Calculated properties

RhAlO3 [#7], NSP calculation | r²SCAN | calculated band gap: 0.00 eV
MoSeF7 [#1] | r2SCAN+U+rVV10 | maximum local moment m_max: 1.74 μ_B | μ_0M_s: 0.00 T | energy change from FM to the most stable non-FM ordering: -6 meV per magnetic atom
NiCo3Mn4 [#123] | r²SCAN | rigidity modulus: 86 GPa | elastic modulus (E): 214 GPa
VZn2 [P6/mmm], (10-12) surface | r2SCAN+D4 | E_vac − EF: 3.83 eV
OsTb6O12 [#148] | a test of r2SCAN's magnetic order (no splitting calculated) (remark: not an altermagnet) | average altermagnetic spin splitting (HSE06): 0.000 eV
ReHfBa2N5 [#74] | r²SCAN | volume: 16.6 Å³/atom
LiFeAsO4 [I212121] | r2SCAN+U | E_f: -1.73 eV per atom
NiY2CaO5 [#14] | r2SCAN+U | E_f: -3.10 eV per atom